[DFT (r2SCAN)] Al₂O₃–Sc₂O₃–TiO₂–SiO₂ glass (51.8 mol% Al₂O₃, 23.7 mol% Sc₂O₃, 15.8 mol% TiO₂, 8.8 mol% SiO₂) (remark: a learned potential made the glass): form. energy = -3.265 eV per atom
[DFT (r2SCAN)] amorphous Si46Al38Sc16 oxynitride with 23% N (remark: a learned potential made the glass): form. energy = -2.640 eV per atom
[DFT (r2SCAN)] SiO₂–Al₂O₃–Sc₂O₃ glass (81 mol% SiO₂, 13.1 mol% Al₂O₃, 6 mol% Sc₂O₃) (remark: a learned potential made the glass): form. energy = -3.002 eV per atom
[DFT (r2SCAN)] SrO–SiO₂–Y₂O₃ glass (55.3 mol% SrO, 38.3 mol% SiO₂, 6.4 mol% Y₂O₃) (remark: a learned potential made the glass): form. energy = -3.248 eV per atom
[r²SCAN+D3] amorphous As56Te44 (remark: a learned potential made the glass): form. energy = 0.118 eV per atom
[r²SCAN+D3] amorphous Ge39Ga13Se48 (remark: a learned potential made the glass): form. energy = -0.220 eV per atom
[r²SCAN+D3] Ge₅As₃₃Se₅₁.₅S₁₀.₅ glass (at.%) (remark: a learned potential made the glass): form. energy = -0.068 eV per atom
[DFT (r2SCAN)] Si₀.₆₈Al₀.₃₂O₁.₀₈N₀.₅₁ glass (remark: a learned potential made the glass): form. energy = -2.293 eV per atom
[DFT (r2SCAN)] Si₀.₉₂Mg₀.₀₈O₁.₃₇N₀.₃₆ glass (remark: a learned potential made the glass): form. energy = -2.446 eV per atom
[DFT (r2SCAN)] amorphous Si90Al10 oxynitride with 35% N (remark: a learned potential made the glass): form. energy = -2.174 eV per atom
[r²SCAN+D3] As₂₇Te₆₄.₂Se₈.₈ glass (at.%) (remark: a learned potential made the glass): form. energy = 0.100 eV per atom
[DFT (r2SCAN)] Si₀.₄Y₀.₄La₀.₂O₁.₂₆N₀.₂₉ glass (remark: a learned potential made the glass): form. energy = -3.075 eV per atom
[r²SCAN+D3] Ge₁₂As₂₉Se₂₀.₁S₃₈.₉ glass (at.%) (remark: a learned potential made the glass): form. energy = -0.126 eV per atom
[DFT (r2SCAN)] amorphous Si64Y36 oxynitride with 7% N (remark: a learned potential made the glass): form. energy = -3.081 eV per atom
[DFT (r2SCAN)] SiO₂–Ta₂O₅ glass (92.5 mol% SiO₂, 7.5 mol% Ta₂O₅) (remark: a learned potential made the glass): form. energy = -2.920 eV per atom
[DFT (r2SCAN)] SiO₂–La₂O₃–TiO₂ glass (62.7 mol% SiO₂, 30.7 mol% La₂O₃, 6.5 mol% TiO₂) (remark: a learned potential made the glass): form. energy = -3.350 eV per atom
[DFT (r2SCAN)] Al₀.₅₄Si₀.₄₆O₀.₉₄N₀.₅₃ glass (remark: a learned potential made the glass): form. energy = -2.268 eV per atom
[DFT (r2SCAN)] Si₀.₈₁Mg₀.₁₉O₁.₃₆N₀.₃ glass (remark: a learned potential made the glass): form. energy = -2.523 eV per atom
[DFT (r2SCAN)] amorphous Si47La33Sr20 oxide (remark: a learned potential made the glass): form. energy = -3.317 eV per atom
[r²SCAN+D3] Ge₂₀Si₁₄Te₃₈.₃S₂₇.₇ glass (at.%) (remark: a learned potential made the glass): form. energy = -0.191 eV per atom
[DFT (r2SCAN)] Si₀.₈₅Y₀.₁Ta₀.₀₅O₁.₄₁N₀.₃₈ glass (remark: a learned potential made the glass): form. energy = -2.521 eV per atom
[DFT (r2SCAN)] amorphous Si73Sc20Ta7 oxide (remark: a learned potential made the glass): form. energy = -3.038 eV per atom
[r²SCAN+D3] amorphous As36Ge16Se37.4Te10.6 (remark: a learned potential made the glass): form. energy = -0.025 eV per atom
[DFT (r2SCAN)] amorphous Si60Sr40 oxynitride with 8% N (remark: a learned potential made the glass): form. energy = -2.937 eV per atom
[DFT (r2SCAN)] SiO₂–Al₂O₃–Sc₂O₃–TiO₂ glass (62 mol% SiO₂, 17.1 mol% Al₂O₃, 9.5 mol% Sc₂O₃, 11.4 mol% TiO₂) (remark: a learned potential made the glass): form. energy = -3.081 eV per atom
[DFT (r2SCAN)] SiO₂–Ta₂O₅ glass (95.8 mol% SiO₂, 4.2 mol% Ta₂O₅) (remark: a learned potential made the glass): form. energy = -2.912 eV per atom
[DFT (r2SCAN)] Si₀.₉₅Ti₀.₀₅O₁.₂₂N₀.₅₂ glass (remark: a learned potential made the glass): form. energy = -2.263 eV per atom
[DFT (r2SCAN)] SiO₂–Al₂O₃ glass (78.8 mol% SiO₂, 21.2 mol% Al₂O₃) (remark: a learned potential made the glass): form. energy = -2.960 eV per atom
[DFT (r2SCAN)] SiO₂–Ta₂O₅–Y₂O₃ glass (65.8 mol% SiO₂, 27.5 mol% Ta₂O₅, 6.7 mol% Y₂O₃) (remark: a learned potential made the glass): form. energy = -2.997 eV per atom
[DFT (r2SCAN)] amorphous Si53Mg30Sc17 oxide (remark: a learned potential made the glass): form. energy = -3.051 eV per atom
[DFT (r2SCAN)] Si₀.₇₁Ta₀.₁₉Ti₀.₁O₁.₀₇N₀.₆₈ glass (remark: a learned potential made the glass): form. energy = -2.111 eV per atom
[DFT (r2SCAN)] SiO₂–Y₂O₃ glass (85.1 mol% SiO₂, 14.9 mol% Y₂O₃) (remark: a learned potential made the glass): form. energy = -3.118 eV per atom